Calculated properties

Si(100)-(2×1), with one NH2 and one H on each dimer, and every NH2 on the same side of the row, reaction N-H* + GaMe3 → N-GaMe2* + CH4 (first ligand exchange), 1.18 nm² cell by transition-state theory on r2SCAN+rVV10 (remark: this method missed its lab check on barriers) → log10 of the rate constant of crossing the barrier in s⁻¹ (from the adsorbed state, 300 °C) 4.0, log10 of the rate constant of crossing the barrier in s⁻¹ (from the adsorbed state, 400 °C) 5.5
a-Al2O3 slab with 7.2 surface OH per nm², reaction Ru(tmm)(CO)3 → Ru(tmm)(CO)2* + CO (Ru(tmm)(CO)3 = tricarbonyl(trimethylenemethane)ruthenium) at a full inhibitor layer of ethanol (bound by EtOH + OH* → C2H5O* + H2O; 5.4 per nm²), in-plane cell area 1.11 nm², pressure of the gas 10 Pa by transition-state theory on HSE06-D3(BJ)//r2SCAN+rVV10 (remark: not checked against measurements; from a constrained structure, not a true saddle; one patch of a glass that a learned potential made; the final products' energy is unknown; the slab has a lower form; with estimated vibrations) → log10 of the net rate per site in s⁻¹, ignoring competing reactions (150 °C) -51.6, log10 of the net rate per site in s⁻¹, ignoring competing reactions (250 °C) -41.8, log10 of the net rate per site in s⁻¹, ignoring competing reactions (350 °C) -35.1